Simulation summary

Ca₂AgGa₃Al₄ intermetallic [No. 115]; r²SCAN; mean atomic volume: 20 Å³ per atom